Calculated properties

r2SCAN predicts that RbYIn₂I₆ (space group R3, no. 146) (remark: without LO-TO splitting) has an ω_max(Γ) of 151 1/cm.